Simulation summary

C6H5K2NaO7 in P-1 | r2SCAN+rVV10 | elastic modulus c45 -0.2 GPa | elastic modulus c46 0.8 GPa | elastic modulus c56 -0.4 GPa
Rb3Sc(OH)6 in R-3c | r2SCAN shifted to the HSE06 gap | no(589 nm) 1.58 | real part of the refractive index for E ∥ c at 589 nm 1.61
Mg₂Ag₂Ga₃ in C2/m | r²SCAN | bare intraband plasma frequency ħω_p 6.64 eV | lowest principal unscreened plasma frequency 6.34 eV | lowest-energy plasmon 12.08 eV | −Re(ε)/Im(ε) at a wavelength of 633 nm 0.68 | αs (opaque sample) 26 % | luminous transmittance of a 10 nm thick film 16 %
TaW₈ in I4/mmm | r²SCAN | mean atomic volume 16.1 Å3/atom
dinickel germanide in P4/nmm | r²SCAN | bare intraband plasma frequency ħω_p 3.07 eV | lowest principal unscreened plasma frequency 2.72 eV | lowest-energy plasmon 18.17 eV | −Re(ε)/Im(ε) at a wavelength of 633 nm 0.15 | αs (opaque sample) 39 % | luminous transmittance of a 10 nm thick film 23 %
Ac₂MgCoO₆ in Fm-3m | r2SCAN+U | minimum Co–O interatomic distance 1.88 Å | minimum Mg–O interatomic distance 2.03 Å | minimum Ac–O interatomic distance 2.77 Å
Cu₂Pt₃O₈ in C2/m | r2SCAN+U | Vzz at the Cu nucleus -24.0 ×10²¹ V/m² | EFG asymmetry parameter η at the Cu site 0.09 | magnitude of the Cu quadrupole coupling constant 128 MHz | highest NQR transition frequency for Cu 64.0 MHz
Sc₃Pt₂Zn in P-3m1 | r²SCAN | ⟨V_Bader⟩(Sc) 10.7 Å³ | ⟨V_Bader⟩(Pt) 28.6 Å³ | ⟨V_Bader⟩(Zn) 18.5 Å³
K₃Ru₂O₆ in R3 | r²SCAN | me* (DOS) 18 m0 | NC (300 K) 1.9e+21 cm^-3 | CB1–CB2 separation within the CBM spin channel 0.00 eV | mh 19 m0 | m*_DOS,h 13 m0 | Nv at room temperature 1.1e+21 cm^-3
Li₅BiS₄ in Immm | HSE | calculated E_gap 2.44 eV
CdV₂O(PO₄)₂ in Pnma | r2SCAN+U | average Cd Bader charge 1.47 e | average V Bader charge 2.01 e | average P Bader charge 3.88 e | average O Bader charge -1.47 e
TiZn₂Al₅ in C2/m | r²SCAN | mean atomic volume 15.8 Å3/atom
Ba₃MoO₆ in C2/m | r²SCAN | E(VB) − E(VB−1) 0.19 eV
SrAg₂Zn₂ in I4/mmm | r²SCAN | Vzz at the Sr nucleus 2.37 ×10²¹ V/m² | EFG asymmetry parameter η at the Sr site 0.00 | magnitude of the Sr quadrupole coupling constant 17.5 MHz | highest NQR transition frequency for Sr 2.91 MHz | Vzz at the Ag nucleus -3.39 ×10²¹ V/m² | EFG asymmetry parameter η at the Ag site 0.00
Sc₂CoAuC in P4/mmm | r²SCAN | average Sc Bader charge 1.69 e | average Co Bader charge 0.01 e | average Au Bader charge -1.66 e | average C Bader charge -1.73 e
SrLaAl in P6₃/mmc | r²SCAN | E_form -0.24 eV atom⁻¹
SrY₃In₄ in P4/mmm | r²SCAN | reflectance at 450 nm 64 % | reflectance at 550 nm 63 % | reflectance at 633 nm 59 % | reflectance at 650 nm 58 %
CaBi₂Cu₂O₄Se₂ in I4/mmm | r2SCAN+rVV10 | ρλ along the worst axis 74.7 ×10⁻¹⁶ Ω m²
Ga₃Sn₄ in C2/m | r²SCAN | elastic modulus c46 20.1 GPa
SrAl₂Sn₂ in I4/mmm | r²SCAN | E_form -0.27 eV atom⁻¹
Na₂Zn₂TeO₆ in C2/m | r²SCAN | mean atomic volume 12.0 Å3/atom
AlSnO(BO₃) in Pnma, Sn-119 Mossbauer data | r²SCAN | tin isomer shift referenced to SnO₂ or CaSnO₃ 3.02 mm/s | Mössbauer quadrupole splitting of tin 1.76 mm/s | Vzz at the Sn nucleus -21.1 ×10²¹ V/m² | EFG asymmetry parameter η at the Sn site 0.09
BaAg₃In₂ in Cmcm | r²SCAN | ρλ along the worst axis 28.1 ×10⁻¹⁶ Ω m²
MgPtP in Pmc21 | r²SCAN | real part of the dielectric function at 633 nm 20 | dielectric loss factor ε″ at 633 nm wavelength 17
Tl5AsS4Cl2 in Amm2 | r2SCAN+rVV10 | minimum As–S interatomic distance 2.17 Å | minimum Tl–Cl interatomic distance 3.00 Å | minimum Tl–S interatomic distance 3.01 Å
Sr2Pt in C2/m | r2SCAN+rVV10 | mean atomic volume 35.0 Å3/atom
Zn₄InSe₅ in R3m | r2SCAN+rVV10 | fractional change in magnetic moment per fractional change in volume 0.10 | bulk modulus under hydrostatic loading 57.9 GPa
Sr₄La₂Sb₃O₂ in I4/mmm | r2SCAN+rVV10 | width of the hyperbolic frequency range 0.52 eV | average interband ε₂ between 800 and 2500 nm 1.5
Y₅CN₄ in R-3m | r²SCAN | fractional change in magnetic moment per fractional change in volume 0.81 | bulk modulus under hydrostatic loading 159 GPa
Y₅NiAu₄ in P4/mmm | r²SCAN | E_form -0.79 eV atom⁻¹
Gd(OH)₂Br in P2₁/m | r2SCAN+rVV10 | energy separation to the next valence band of the same spin 0.07 eV
LaCoSn₂Bi in P4/mmm | r2SCAN+rVV10 | DOS(EF) 0.58 per eV per atom